Computed values

Crystal  Space group  Functional  Volume [Å³/atom]
Pb2CaMoO6  C2/m  HISS  14.0